DFT results

tetragonal La₂PdGa₁₀ [I4/mmm] | DFT-PBEsol (remark: without LO-TO splitting) | highest phonon wavenumber at q = 0 (without LO–TO splitting) 253 1/cm
tetragonal Ta₅WSn₂ [P-4m2] | DFT (r2SCAN) | volume 18.2 Å3/atom
Ti4Ta3NbC8 [P-1], S substituting for C (site 4 of 4), 1 in 16 | SOGGA11 | electronic DOS in a window of about ±0.4 eV centered on the Fermi energy 0.327 states/eV per atom
cubic Rb₂KRhF₆ [Fm-3m] | hybrid DFT (HSE06) | calculated Eg^dir 4.736 eV
rhombohedral Nb₂AuC [R-3m] | r2SCAN+D3(BJ)-ATM | electronic DOS in a window of about ±0.4 eV centered on the Fermi energy 0.488 states/eV per atom
In4PSb3 [R3m], neutral Sb vacancy (site 2 of 3), 32-atom cell | DFT (r2SCAN) | electronic DOS in a window of about ±0.4 eV centered on the Fermi energy 0.132 states/eV per atom
tetragonal LaNiCuSi₂ [I-4m2], (100) face, film 6.1 angstroms in thickness | DFT-PBEsol | electronic DOS in a window of about ±0.2 eV centered on the Fermi energy 0.652 states/eV per atom
CuSn2S4 [Fd-3m], neutral S vacancy, 28-atom cell, from the pure elements | DFT (LDA) (remark: doubtful: it includes the strain energy of another functional's geometry) | formation energy E_f 1.61 eV
tetragonal Sr₄RhAu [P4/mmm] | PET-OMat-S (machine-learned potential) | volume 35.3 Å3/atom
monoclinic Ti₄Co₃IrRh₄ [P2/c] | DFT (r2SCAN) | calculated electronic band gap 0.00 eV
monoclinic MgHgZn₂Te₂Se₂ [C2] | DFT (LDA) (remark: doubtful: it includes the strain energy of another functional's geometry) | formation enthalpy -0.53 eV per atom
rhombohedral TaNb₄C₅ [R-3m] | HISS | electronic DOS in a window of about ±0.4 eV centered on the Fermi energy 0.280 states/eV per atom
BaMnF4 [Cmc21], Fe substituting for Mn, 1 in 4 | PBEsol+U (remark: not the ground state) | total magnetic moment per cell 19 Bohr magnetons | highest spin moment of any atom 4.687 Bohr magnetons
rhombohedral Mn₃PtS₈ [R-3m], free-standing 2D crystal, 2L | rVV10 | cleaving energy 0.42 J/m^2
rhombohedral CaAl₂B₂O₇ [R32], indium on the aluminum site (In_Al), sublattice concentration 1/8 | SG4 | substitutional energy 4.43 eV
monoclinic Hf₃S₂Se₃Te [Cm] | HSE06+D3 | a 14.26 Å | cell length b 3.733 Å | unit cell dimension c 9.225 Å | calculated density 6.885 g/cc | ⟨dNN⟩ 2.607 Å | conventional unit-cell parameter β 108.7 degrees
NaSrCuF6 [P312], neutral Sr interstitial, 27-atom cell, from the pure elements | DFT-PBEsol | formation energy E_f -7.80 eV
tetragonal SrMg₂Rh₂ [P4/mbm] | rMGGAC | electronic DOS in a window of about ±0.2 eV centered on the Fermi energy 0.328 states/eV per atom
Cs4MgAs2 [R-3m] | hybrid DFT (HSE06) | GH 5.01 GPa | Hill-averaged Young's modulus 13.13 GPa | elastic stiffness c11 19.63 GPa | elastic stiffness c12 7.78 GPa | elastic stiffness c13 5.52 GPa | elastic stiffness c33 27.01 GPa
monoclinic La₃Al₄Ge₂ [C2/m], bismuth on the germanium site (Bi_Ge), sublattice concentration 1/6 | r2SCAN+SOC | substitutional energy 0.95 eV
orthorhombic Ba₅SnGe₂ [Fmmm], calcium on the barium site (Ca_Ba) (14-fold site), sublattice concentration 1/20 | PET-MAD-S 1.6 (machine-learned potential) | substitutional energy 0.10 eV
trigonal Ba₃ScNb₂O₉ [P-3m1], neutral scandium antisite on the niobium site (Sc_Nb), 45 atoms per supercell, pure elements as reference | MS-PBEl (remark: doubtful: it includes the strain energy of another functional's geometry) | formation energy E_f -2.85 eV
trigonal ZrTi₅C₆ [P-3m1], vanadium on the titanium site (site 1 of 3), x_V = 5% | MS-B86bl | electronic DOS in a window of about ±0.4 eV centered on the Fermi energy 0.167 states/eV per atom
hexagonal Nb₄NiInC₂ [P-6m2], (11-20) face, film 4.7 angstroms in thickness | r2SCAN+rVV10 | work function Φ 3.97 eV
monoclinic PtSeTe [C2/m], (010) face, film 6.0 angstroms in thickness | mBEEF (remark: doubtful: it includes the strain energy of another functional's geometry) | E_surf 0.78 J/m^2
orthorhombic LiAgAl₂Sn₂Se₈ [Imm2] | DFT (r2SCAN) | electron effective mass 0.18 m₀
orthorhombic Pt₃Au [Pmmm], neutral gold antisite on the platinum site (Au_Pt) (next to 2 Au and 10 Pt), supercell of 32 atoms | r2SCAN+SOC | electronic DOS in a window of about ±0.4 eV centered on the Fermi energy 1.034 states/eV per atom
trigonal ZrMo₂SiC₄ [P3m1], (11-20) face, film 8.5 angstroms in thickness | r2SCAN+rVV10 | work function Φ 4.00 eV
orthorhombic SrPdCuAsSb [Cmme] | BEEF-vdW | electronic DOS in a window of about ±0.4 eV centered on the Fermi energy 0.437 states/eV per atom
tetragonal Sc₃BiTe₂ [I4/mmm], (001) face, film 8.8 angstroms in thickness | DFT-PBEsol | work function Φ 3.20 eV
monoclinic Ta₄WTe₁₀ [Cm], neutral tantalum monovacancy (V_Ta) (site 4 of 4), 45 atoms per supercell, pure elements as reference | r2SCAN+SOC (remark: doubtful: it includes the strain energy of another functional's geometry) | formation energy E_f 2.70 eV
orthorhombic Ta₅Au [Cmmm] | DFT-PBEsol | volume 17.4 Å3/atom